Calculated properties

LAK with a full core hole on r²SCAN geometries predicts that an O atom (neighbours Ga at 1.89 Å (which has 5 O), Ga at 1.91 Å (5 O), In at 2.11 Å (5 O)) in a-InGaO (In:Ga = 1:2) (quenched sample no. 5, free of defects, convolved with a 1 eV broadening function, energies calibrated on the observed peak of ZnO) (remark: such values missed their lab check; a learned potential made the glass) has an E_onset (O K-edge, σ = 0.25 Mb) of 532.01 eV, an intensity-weighted mean energy of the O K-edge absorption (528–548 eV) of 538.78 eV, an oxygen K-edge absorption peak energy (1st of 2 peaks) of 534.4 eV and an energy of the 2nd of 2 peaks in the O K-edge XANES of 538.6 eV. HSE06 predicts that an Y_Hf-Zr_Hf pair in monoclinic hafnium dioxide (P21/c) (charge 0, spin 1/2, about C1 symmetry, nucleus: Zr with 7 O at 1.99 to 2.26 Å, part of the defect, 3.72 Å from the atom with the most spin) (remark: the isotropic part lacks core polarization) has an axial hyperfine parameter b of ⁹¹Zr (defined by A∥ = a + 2b) of -0.13 MHz. G0W0@ωB97X-D3(BJ)//ωB97X-D3(BJ) predicts that gaseous InCl3(py) (name: trichloro(pyridine)indium) has a BE of occupied level 1 (levels counted from the highest, degeneracies grouped) of 11.0 eV. r²SCAN+rVV10 on rescaled rev-vdW-DF2 geometries gives interstitial B in the subsurface of Co/Si-terminated CoSi2(110) (energetically most favourable site up to 2.15 Å into the slab, at 1.2 B atoms per square nanometre) (remark: the same calculation in rev-vdW-DF2 missed its lab check on pure metals; a host atom moved far off its site) an E_abs = E(host + B) − E(host) − [E(BH3, gas) − 3/2 E(H2, gas)] of -0.11 eV and an E_rel with respect to B_ads of 0.20 eV. transition-state theory with Eckart tunneling on ωB97M-V//ωB97X-D3(BJ) predicts that W(OH)3Cl3 + H2O → W(OH)4Cl2 + HCl (gas-phase protonolysis) (remark: this method missed its lab check on rates; a lower saddle may exist) has a log10 of the ratio of reaction rate to collision rate at 100 °C in the high-pressure limit of -12.5, a log10 of the ratio of reaction rate to collision rate at 200 °C in the high-pressure limit of -11.0, a log10 of the ratio of reaction rate to collision rate at 300 °C in the high-pressure limit of -10.0 and a log10 of the ratio of reaction rate to collision rate at 400 °C in the high-pressure limit of -9.3. rev-vdW-DF2 predicts that an ordered monolayer of the thiol C10H5F17S (R-SH → RS* + H*, R = 1H,1H,2H,2H-perfluorodecyl, H* on a surface anion) on bare AlN(10-10) (2.59 molecules per nm², 2 per cell) (remark: not checked against measurements; a packing with broken molecules is lower, so the layer may not last) has a SAM formation energy per molecule vs the unfunctionalized surface and gas-phase precursor (negative if exothermic) of -3.64 eV and an areal reaction energy ΔE/A (uncoated surface and gas as reference, ΔE < 0 favorable) of -9.4 eV/nm². HSE06 on r²SCAN geometries gives an O atom (bonded to 4 Zn; 2.49 Å from the defect) at an O vacancy with one H 2.5 Å away (charge -1; as H on metal; the missing O was bonded to 1 Ga and 2 Zn; the metals nearest to the vacant site are Zn at 1.3 Å, Ga at 1.7 Å, Ga at 2.8 Å, Zn at 2.9 Å and Zn at 3.4 Å) in amorphous In-Ga-Zn oxide (In:Ga:Zn = 1:3:6) (remark: such values missed their lab check; a learned potential made the glass; metals trap two of the electrons, and in HSE06 such forms are almost never as stable as charge +1) a ¹⁷O quadrupolar coupling constant C_Q of 2.33 MHz. PBEsol gives Co on Pt(111)-supported pseudomorphic bilayer Ag (one adatom) (remark: the added element's arrangement is assumed) a nearest-neighbor Ag distance at the saddle point of the minimum-barrier hop of 2.47 angstrom, an adatom height at the transition state of the easiest hop, relative to the clean surface's outermost atom of 1.87 angstrom, a q_Bader(TS), lowest-barrier hop of 0.25 e and a magnitude of the adatom's Hirshfeld spin moment at the transition state of the lowest-barrier hop of 2.14 μB. optB88-vdW//rev-vdW-DF2 predicts that Cl elimination from adsorbed SiH3Cl to adsorbed SiH3 on Si-terminated RhSi(011) (MnP-type, lattice axes b < a < c) carrying 10.1 F/nm² (surface cell area 1.58 nm²) (remark: the same calculation in rev-vdW-DF2 missed its lab check on clean surfaces' barriers; the layer has a lower arrangement that the search missed; the barrier may be too high, as the path starts above the reactants' lowest state; the surface itself rearranges; counts from the reactant's rearranged layer; the top may be too high, as its layer is in a higher form than the reactant's; may include a further rebuilding of the surface; a lower path, on which other bonds change too, may exist; DFT didn't follow the whole path; it binds differently on the clean surface; the clean surface's value is doubtful) has an ETS(covered) − ETS(clean), both relative to the gas phase of 3.31 eV. HSE06 predicts that Mn_In in ordered In0.125Al0.875N (Cm) (atomically ordered alloy) (remark: this method missed its lab check) has a maximum stable charge state, q_max of 2 e and a lowest thermodynamically stable charge state of -1 e. r2SCAN predicts that an O atom (bonded to 1 In and 2 Ga; 2.84 Å from the defect) at an O vacancy holding two H (charge 0; as two H on metals; the missing O was bonded to 1 In and 2 Ga; nearest metals Ga at 2.0 Å, In at 2.0 Å, Ga at 2.4 Å, Ga at 3.0 Å and Ga at 3.2 Å) in a-InGaO (In:Ga = 1:5) (remark: not checked against measurements; a learned potential made the glass; with the core hole its sign may differ) has an initial-state O 1s binding energy relative to the average for oxygen in the defect-free film of -0.07 eV and an initial-state contribution to the O 1s binding energy shift, referenced to the same atom with no defect present of -0.03 eV. HSE06 ΔSCF on r²SCAN geometries predicts that a Ga atom (with a share of the trapped electrons; neighbours O at 1.82, 1.87 and 1.91 Å; nearest metal Ga at 2.54 Å; 1.75 Å from the defect) at an O vacancy (charge 0; the missing O was bonded to 2 Ga and 1 Zn; nearest metals Ga at 1.5 Å, Ga at 1.7 Å, Zn at 2.0 Å, Zn at 3.5 Å and Ga at 3.6 Å) in amorphous oxide with a metal composition of In:Ga:Zn = 1:1:2 (remark: not checked against measurements; a learned potential made the glass) has a Ga 2p XPS binding energy shift vs. the mean over Ga atoms in the defect-free film of -0.44 eV. HISS gives near-interface C_O in an a-HfO2/a-In3GaZn2O8 stack (distance from interface 2 into the amorphous In3GaZn2O8: 6.4 Å) (remark: one site in one model; shallow levels aren't counted; includes a wider rearrangement of the stack) a lowest-formation-energy charge state with the Fermi level at the valence band edge of amorphous In3GaZn2O8 of 6 e and a q(EF = E_CBM), a-In3GaZn2O8 of 4 e. LAK on r²SCAN geometries predicts that a Ga atom (with a share of the trapped electrons; neighbours O at 1.89, 1.90 and 1.91 Å; nearest metal Zn at 2.59 Å; 1.6 Å from the defect) at an O vacancy with one H 2.5 Å away (charge -1; as H on metal; the missing O was bonded to 1 Ga and 3 Zn; the metals nearest to the vacant site are Ga at 1.6 Å, Zn at 1.6 Å, Zn at 1.7 Å, Zn at 2.5 Å and Ga at 3.2 Å) in a-GaZnO (Ga:Zn = 1:5) (remark: such values missed their lab check; a learned potential made the glass; metals trap two of the electrons, and in HSE06 such forms are almost never as stable as charge +1) has a NQCC C_Q for Ga-71 of -20.5 MHz and an EFG tensor asymmetry of 0.52. r2SCAN predicts that an H interstitial near the Al2O3/In0.5Ga0.5As(110) interface (0.1 Å into the amorphous Al2O3 from interface 2, the lower (110) face of In0.5Ga0.5As against Al2O3, bonded to 1 As at charge +1, bonded to 1 As at charge -1) (remark: one site in one model; not converged with the cell's size; the same calculation in HSE06 missed its lab check) has an effective correlation energy U_eff at charge state 0 of -1.74 eV. DD-r²SCAN predicts that Sb_Hf in hafnium orthosilicate (I41/amd) (overall spin moment 1 μB when the defect charge is 0, 0 μB when it is -1) (remark: one charge is never the lowest (negative U); such values missed their lab check) has an energy released on relaxing charge state 0 from the equilibrium geometry of charge state -1 to its own of 1.21 eV, a Huang–Rhys factor on the q = 0 potential energy surface, starting from the q = -1 structure of 21, an effective phonon energy ħΩ in charge state 0, along the 0/-1 configuration coordinate of 50 meV, an energy released on relaxing charge state -1 from the equilibrium geometry of charge state 0 to its own of 1.32 eV, a Huang–Rhys factor on the q = -1 potential energy surface, starting from the q = 0 structure of 24 and an effective phonon energy ħΩ in charge state -1, along the 0/-1 configuration coordinate of 49 meV. HSE06 on r²SCAN geometries gives Mn-doped 4H-SiC (P6₃mc, 3.0×10²¹ cm⁻³, 6.25% of Si sites substituted) (neutral impurity under periodic boundary conditions, cubic-like (k) site surrounded by 4 C, site-symmetry group 3m, cell held at the undoped r2SCAN lattice, without spin-orbit coupling) (remark: not checked against measurements; another form is close in energy, and other methods may prefer it) a mean energy of the lowest minority-spin Mn d level in the conduction band above the valence band edge of 4.36 eV, a bottom of the lowest-lying minority-spin manganese d band in the conduction band above the valence-band edge of 3.20 eV, an upper edge of the lowest minority-spin Mn d band in the conduction band, above the VBM of 5.39 eV, a filling of the lowest minority-spin Mn d level in the conduction band of 0.0 % and a Mn character of the lowest minority spin Mn d-derived conduction-band level of 63 %. r2SCAN gives a Ga atom (bonded to 5 O; 2.48 Å from the defect) at interstitial H (charge -1; as a hydroxyl; nearest metals Ga at 2.5 Å, Ga at 2.5 Å, Ga at 2.7 Å, Ga at 2.9 Å and Ga at 3.1 Å) in amorphous Ga2O3 (remark: such values missed their lab check; a learned potential made the glass; metals trap two of the electrons) a NQCC C_Q for Ga-71 of -5.9 MHz and an EFG tensor asymmetry of 0.87. binary-encounter-Bethe (BEB) theory on G0W0 levels//ωB97X-D3(BJ) gives gaseous P(vinyl)2 (name: divinylphosphorus) (remark: this method missed its lab check) a maximum total electron-impact ionization cross section of 14.5 Å². HSE06 on r²SCAN geometries predicts that an O atom (bonded to 1 In and 2 Ga; to 2 In and 2 Ga without the defect; 3.38 Å from the defect) at an O vacancy holding one H (charge +1; as H on metal; the missing O was bonded to 1 In and 2 Ga; nearest metals Ga at 1.8 Å, Ga at 2.2 Å, In at 3.3 Å, In at 3.4 Å and Ga at 3.5 Å) in amorphous oxide with a metal composition of In:Ga:Zn = 1:2:1 (remark: such values missed their lab check; a learned potential made the glass) has a ¹⁷O quadrupolar coupling constant C_Q of 4.98 MHz. r²SCAN+rVV10 gives the reaction Se-Se + HBr → Se-Br + H-Se of one molecule with one Se-Se bond in GeSe2 glass (at one 2.34 Å bond picked as typical, with the attacked Se bonded to 1 Se and 1 Ge, and the leaving Se to 1 Se and 1 Ge at an angle of 102° to the bond, in the product) (remark: a learned potential made the glass; the attacked bond doesn't fully break) a net Bader charge of the selenium atom under attack of -0.07 e, a net atomic charge of the leaving Se from Bader analysis of -0.08 e, a Bader effective charge of the Br atom originating from the molecule of -0.35 e and an atoms-in-molecules (AIM) net charge of the transferred hydrogen of -0.01 e. r2SCAN gives the recoil ejection of TiO3 from the surface of O-modified TiN(100) (N → 2 O, 2.8 per nm²), initially bare (outward-normal kick to the whole TiO3 group incl. shared ligands, 3 Ti-N and 8 O-Ti bonds to the surface, Ti 1.64 Å below the highest atom, 0.71 nm² cell, 0 K) a mean Ti-N bond length between it and the substrate before the kick of 2.31 angstrom, a mean O-Ti bond length between it and the substrate before the kick of 2.19 angstrom, a mean d_Ti-O within the group before the kick of 1.99 angstrom, a net Bader charge on the group before the kick of -1.64 e, a pre-kick Bader charge of the kicked Ti of 1.99 e and a mean Bader charge on the bonded N neighbors before the kick of -1.71 e. HSE06 on r²SCAN geometries gives a Ga atom (neighbours O at 1.88, 1.88 and 1.94 Å; H at 1.61 and 2.03 Å; nearest metal Ga at 3.00 Å; 1.61 Å from the defect) at an O vacancy holding two H (charge +1; as two H on metals; the missing O was bonded to 2 Ga and 1 Zn; nearest metals Ga at 1.8 Å, Ga at 2.2 Å, Zn at 2.3 Å, Ga at 2.9 Å and Ga at 3.2 Å) in a-GaZnO (Ga:Zn = 5:1) (remark: a learned potential made the glass; the structure isn't a minimum in HSE06; this form is never the stable one in HSE06) a s-channel spin population in the atom's projector augmented-wave sphere of -0.010 electrons, a p spin population ρp inside the atom's PAW sphere of 0.001 electrons and a l = 2 spin population in the atom's PAW augmentation sphere of 0.022 electrons. r2SCAN predicts that interstitial Ta in MgAl2O4 spinel (Fd-3m) has a Ta–O nearest-neighbour bond length for charge -1 of 1.87 angstrom.